DFT results

amorphous InGaZnO<sub>4</sub> generated with a cooling rate of 270 K/ps, O atom (neighbours Ga at 1.81 Å (which has 4 O), In at 2.07 Å (6 O), In at 2.26 Å (6 O)), defect-free, quenched sample 1, 1 eV broadening, energy scale calibrated to ZnO's measured peak
functional: r²SCAN with a full core hole
remark: such values missed their lab check; a learned potential made the glass
onset of the O K-edge absorption (where the cross-section reaches 0.25 Mb): 531.57 eV
centroid of the O K-edge absorption (over 528 to 548 eV): 538.43 eV
peak energy of the O K-edge absorption (1st of 3 peaks): 533.2 eV
peak energy of the O K-edge absorption (2nd of 3 peaks): 537.1 eV
peak energy of the O K-edge absorption (3rd of 3 peaks): 540.4 eV